DFT results

Formula  Space group  Case  Method  Result
cinnabar (HgS)  -  -  vdW-DF  hole mass (harmonic mean over directions) 1.524 m_e
CrBaPO₆  P312, trigonal  -  HSE06  largest spin moment on one atom 1.245 μB
Al₄Si₂SeS  P1, triclinic  -  HSE06  energy relative to the I-4 order 43.25 meV/atom
half-Heusler PtTiGe  F4̄3m, cubic  +1.2% biaxial strain in the (110) plane  HSE06  density 9.916 g/cm³; mean distance to the nearest neighbour 2.569 Å; shortest distance from Ge to its first shell of neighbours 2.571 Å; longest distance from Ge to its first shell of neighbours 2.589 Å; strain normal to the (110) plane -1.006 %